Calculated properties

ordered Si0.5Ge0.5 [P1], neutral Li interstitial, 32-atom cell, Ge-rich growth conditions by PBE (remark: doubtful: it includes the strain energy of another functional's geometry) → defect formation energy 0.38 eV
orthorhombic Se2Si, neutral antisite Se on the Si sublattice, 36-atom cell, Si-rich growth conditions by PBE+D4 (remark: doubtful: it includes the strain energy of another functional's geometry) → defect formation energy 3.19 eV
Sn2Ge3Si7 [P3m1], neutral Ge-on-Si antisite (site 7 of 7), 36-atom cell, from the pure elements by PBEsol → defect formation energy -0.06 eV
ordered W0.75Mo0.25S1.5Se0.5 [Cm], neutral S vacancy (site 5 of 6), supercell size: 36 atoms, reference: pure elements by PBE+D3(BJ) → defect formation energy 3.33 eV
filled skutterudite Fe4LaP12, neutral Fe vacancy, supercell size: 34 atoms, reference: pure elements by rev-vdW-DF2 (remark: doubtful: it includes the strain energy of another functional's geometry) → defect formation energy 3.94 eV
Ge3SSeTe [P3m1], neutral Te vacancy, supercell size: 24 atoms, reference: pure elements by PET-OMAD-S (machine-learned potential) → defect formation energy 1.72 eV
MoNbSe4 [P-3m1], neutral H interstitial, supercell size: 36 atoms, reference: pure elements by optB88-vdW (remark: doubtful: it includes the strain energy of another functional's geometry) → defect formation energy 0.86 eV
Cd2HgS3 [P3m1], neutral antisite Hg on the Cd sublattice (site 2 of 2), in-plane biaxial strain of -1%, (0001) orientation (pseudocubic {111}), 24-atom simulation cell, elemental phases as reference by PET-OMat-S (machine-learned potential) → defect formation energy 1.06 eV